DFT results

## monoclinic HfO2(001) on amorphous SiO2, O atom (bonded to 2 Si at 1.67 to 1.71 Å and 1 Hf at 2.79 Å; 5.0 Å from the defect's centre; 1.1 Å into the amorphous SiO2 from the interface) at an O vacancy (charge +2; 2.5 Å into the monoclinic HfO2 from the interface) in a stack
HSE06 ΔSCF results
remark: atoms' shifts narrowly missed their lab check; one small model of the interface
O 1s binding energy shift with respect to the same atom without the defect: 0.91 eV

## HfO2 in Pca21, N on O's site next to Sr on Hf's site, in its lowest form at each charge
HSE06 results
remark: not checked against measurements
(1-/0) acceptor level above the valence band: 2.23 eV
pressure coefficient of the energy separation from the VBM up to the (0/-1) level: -16 meV/GPa
d[E$_{C}$ − ε(0/-1)]/dP: 25 meV/GPa

## adsorbed Mn monomer at a type-B step (triangular microfacet) on Rh(111)
transition-state theory on RPBE with PBEsol's prefactor results
remark: the same calculation in r2SCAN+rVV10 missed its lab check on barriers; only a scale, as the barrier is under 3 kT
on-terrace surface-diffusion hopping rate per path at 250 °C: 1.6e+11 s⁻¹
on-terrace surface-diffusion hopping rate per path at 400 °C: 2.9e+11 s⁻¹

## β-Si3N4(0001) with 6.0 F and 6.0 NH per nm², etch step (*N)2SiF2 + H2O(g) → (*N)SiF2(OH) + *NH (H2O breaking the Si-N back bond; once the site has reacted with 1 HF; the site also has a dative bond to *NH2), 1.50 nm² cell
r²SCAN+rVV10 results
barrier ZPE correction (referenced to the adsorbed initial state): 0.00 eV
ZPE correction to the transition-state energy relative to the separated reactants: 0.08 eV
zero-point energy term in the adsorption energy of the pre-reaction complex: 0.08 eV

## 3C-SiC, substitutional iron on the silicon site ($\mathrm{Fe_{Si}}$), 3C polytype, charge 0, spin 2, about C3v symmetry, nucleus: C with 4 Si at 1.88 to 1.89 Å, 4.76 Å from the atom with the most spin, mean of 6 alike
r²SCAN on HSE06 geometries results
remark: may be spin-contaminated
atomic spin population (Voronoi partitioning): 0.017 electrons

## amorphous 1:3:6 indium-gallium-zinc oxide, Zn atom (bonded to 4 O; to 3 O without the defect; 3.88 Å from the defect) at an O vacancy with one H 2.9 Å away (charge -1; as H on metal; the missing O was bonded to 1 Ga and 2 Zn; the metals nearest to the vacant site are Ga at 1.5 Å, Zn at 1.7 Å, Zn at 1.8 Å, Zn at 2.7 Å and Ga at 3.3 Å)
r²SCAN results
remark: such values missed their lab check; a learned potential made the glass; metals trap two of the electrons, and in HSE06 such forms are almost never as stable as charge +1
C_Q (e²qQ/h) of ⁶⁷Zn: 27.5 MHz
η (EFG): 0.86

## single adsorbed nickel atom on (110)-oriented tantalum strained 1.5% in biaxial tension
r²SCAN+rVV10 results
shortest distance to an Ta atom at the most stable adsorption site: 2.43 Å
adatom height at the lowest-energy site, relative to the outermost atom of the clean surface: 1.70 Å
net atomic charge from Bader analysis at the most stable site: -0.68 e
magnitude of the adatom's Hirshfeld magnetic moment (spin only) at the lowest-energy site: 0.00 μB

## threefold-coordinated As with a dangling bond, bonded to one As, one Ga and one In, near the interface of Al$_{2}$O$_{3}$ on the As-terminated In$_{0.5}$Ga$_{0.5}$As(001) surface, 1.4 Å into the In0.5Ga0.5As from interface 2, the lower As-terminated (001) face of In0.5Ga0.5As against Al2O3, total charge 0, reaction: As-H + H2O → As-OH + H2
HSE06 results
remark: one path at one site in one model; an end point may not be fully relaxed; may include a change elsewhere in the stack; the path dips below its start; not checked against measurements
E$_{IS}$ − [E(neutral passivated site) + E(H$_{2}$O, gas)]: -0.51 eV

## α-cristobalite SiO2(101) with 4.9 single silanols per nm², band of the rock of CH3 bonded to Al (mixed with the motion of the slab's own bonds; 2 modes per cell) at the reacting site after the step O-SiMe3* + AlMe2(OiPr) → O-AlMe(OiPr)* + SiMe4 (earlier: SiMe3(NMe2) binds at O-H and loses NMe2 as HNMe2), 1.6 nm² cell
PBEsol results
remark: not checked against measurements; the product may have lower forms; less sure, as it couples to atoms that were held; rough, from few k-points
absolute IR intensity A per cell (E ∥ surface, both directions summed): 160 km/mol

## dissociation of adsorbed NH$_{3}$ into adsorbed NH$_{2}$ and H on Mo(321) with 1.2 preadsorbed ethylbenzene molecules per nm², 1.67 nm² cell, PhEt: ethylbenzene
RPBE//rev-vdW-DF2 results
remark: any barrier to entering the layer is left out
E$_{TS}$ relative to the gas-phase reactant: 0.21 eV

## CH$_{3}$C(CH$_{2}$)CH$_{2}$/Ni$_{2}$Al$_{3}$(10$\bar{1}$1) (Al-terminated)
optB88-vdW//rev-vdW-DF2 results
remark: the same calculation in rev-vdW-DF2 missed its lab check
formation energy (reference species: CH$_{4}$(g), H$_{2}$(g)): 2.01 eV

## Al(CH$_{3}$CH(CH$_{2}$)CH$_{3}$)* + H* → Al* + CH$_{3}$CH(CH$_{3}$)CH$_{3}$* at the Al-terminated NiAl(100) surface
harmonic transition-state theory on RPBE//rev-vdW-DF2 results
log10 of the forward rate constant in s⁻¹ at 200 °C, per site at unit coverages: -7.4
log10 of the forward rate constant in s⁻¹ at 300 °C, per site at unit coverages: -3.9
log10 of the forward rate constant in s⁻¹ at 400 °C, per site at unit coverages: -1.4
log10 of the reverse reaction rate per site in s⁻¹ at unit coverages and 300 °C: -0.7

## Cl_O defect in a-In-Ga-O (In/Ga = 1/5), O site, originally CN = 3 with r(O–Ga) = 1.87, 1.91, 1.92 Å
HSE06 (relaxed in HSE06) results
remark: a learned potential made the glass; not checked against measurements; one site in one model; includes a lasting rearrangement of the glass
Fermi level, counted upwards from the conduction band minimum, at which the ion takes two electrons and parts into a neutral O vacancy and a distant ion (charge +1): 0.26 eV

## otherwise Cl-terminated Si(001)-(2×1), reaction P(SiH3)3(g) → P(SiH3)2* + SiH3* (dissociative adsorption) at the two atoms of one dimer (bare Si and bare Si), in-plane supercell area of 2.36 nm²
transition-state theory on rev-vdW-DF2//r²SCAN+rVV10 results
remark: r2SCAN+rVV10 missed its lab check on barriers
log10 reaction rate (s⁻¹ per free site, from the gas, 1 Torr, 600 °C): 4.2
log10 reaction rate (s⁻¹ per free site, from the gas, 1 Torr, 800 °C): 3.2
log10 reaction rate (s⁻¹ per free site, from the gas, 1 Torr, 1000 °C): 2.6
decadic logarithm of the unimolecular rate constant (s⁻¹) for reaction of the adsorbed complex at 400 °C: 10.2
decadic logarithm of the unimolecular rate constant (s⁻¹) for reaction of the adsorbed complex at 600 °C: 10.7
decadic logarithm of the unimolecular rate constant (s⁻¹) for reaction of the adsorbed complex at 800 °C: 11.0

## 4-layer stack of MoSi2N4 in AbBcBbA BcCaCcB CaAbAaC BcCaCcB stacking, atomic planes listed from the bottom, A/B/C for anions and a/b/c for cations
LDA results
remark: not checked against measurements; the LDA lacks long-range dispersion
E$_{b}$ per interface: 9.08 meV/Å²

## [Pb(C$_{2}$H$_{7}$O$_{7}$P$_{2}$)(H$_{2}$O)$_{4}$]⁺ in aqueous solution, distorted pentagonal pyramidal, singlet, ligand bound by 2 phosphoryl O, protonated at alcohol O and phosphoryl O ×3; ligand, in any protonation state: 1-hydroxyethane-1,1-diphosphonate
B3LYP-D4/C-PCM with no outer waters results
r(O–H) for the most positive H: 0.974 Å
vibrational ZPE: 563.5 kJ/mol
lead coordination number (CN): 6

## wurtzite AlN co-doped with Ca (8.33% of cation sites) and Zr (8.33% of cation sites), (0001) film, biaxial strain ε = +2%, one Al$_{40}$Ca$_{4}$Zr$_{4}$N$_{48}$ quasirandom cell, lowest-lying unconstrained +P to −P path found, 48 f.u.
LDA results
remark: not checked against measurements
ferroelectric switching barrier: 60.9 meV per formula unit

## wurtzite AlN in P63mc, Y on Al's site next to a vacancy of N, charge +1, atom: N with 3 Al at 1.87 Å and 1 Y at 2.19 Å, 2.2 Å from the defect
PBEsol ΔSCF on r²SCAN geometries results
remark: such values missed their lab check
N 1s core-level shift (CLS) referenced to the ideal bulk crystal: 0.06 eV

## CH$_{3}$O on C$_{2}$H$_{5}$/Ru(0001) at a precoverage of 5.9 C$_{2}$H$_{5}$/nm², in-plane cell area 1.02 nm²
r²SCAN+rVV10//rev-vdW-DF2 results
remark: the same calculation in rev-vdW-DF2 missed its lab check on clean surfaces
formation energy relative to CH$_{4}$(g), H$_{2}$O(g) and H$_{2}$(g): 1.15 eV
shift in adsorption energy vs. the clean surface (positive if weaker): 0.83 eV

## a-CaMgSi$_{2}$O$_{6}$, reaction Ca-O + H2 → Ca-H + H-O of one molecule with one Ca-O bond, representative site with a 2.36 Å Ca–O bond, target Ca bound to 6 O, leaving O bound to 1 Si, 1 Mg and 1 Ca inclined at 104° and 129° to the bond
r²SCAN on r²SCAN+rVV10 geometries results
remark: not checked against measurements; a learned potential made the glass; the search is unsure in glasses with a metal
relative energy ΔE of the reactant complex (free gas + empty glass = 0): 0.09 eV

## third intermediate in the aqueous cleavage of the Si-N bond of Si(NH2)3-NH2 (a cluster model of silicon nitride) by acid hydrolysis with H3O⁺, 4 further explicit waters, etchant at 1 mol/L, associative path; at this point: adduct
ωB97M-V/SMD//B3LYP-D4 results
bond order (Wiberg) of the Si–N linkage to the departing fragment: 0.83
IAO net charge q(Si) of the central atom: 1.74 e
IAO charge q(N) of the leaving atom: -1.04 e
Wiberg bond index of the newly formed Si–O bond: 0.72

## loss of one H atom from adsorbed CH$_{3}$CH$_{2}$OH to the Ir(111) surface, leaving CH$_{2}$CH$_{2}$OH* and H*, at a CH$_{2}$CHCH$_{2}$ precoverage of 2.9 per nm², in-plane cell area 1.03 nm²
RPBE//rev-vdW-DF2 results
remark: not checked against measurements
reaction energy for separately adsorbed reactants and products: 0.84 eV

## Co substituting for Ru at the Σ5 (210)[001] symmetric tilt grain boundary in CsCl-type RuAl, one solute atom per 1.19 nm²
RPBE results
remark: not checked against measurements
segregation energy at the most stable site, relative to a substitutional site in bulk RuAl (negative = favorable segregation): 0.04 eV

## AlF$_{3}$/α-AlF$_{3}$(01$\bar{1}$2) with one AlF$_{3}$ unit added, ligand transfer F* + B(CH3)3 → CH3* + BF(CH3)2, which hands CH3 to the added Al atom (originally bonded to 5 F), surface area of 1.92 nm² per cell
r²SCAN+rVV10 results
remark: the saddle covers only a later part of the step
Bader charge on the reacting Al atom in the transition state: 2.59 e
Bader charge on the reacting F atom in the transition state: -0.90 e
Bader charge on the reacting B atom in the transition state: 2.11 e
Bader charge on the reacting C atom in the transition state: -0.80 e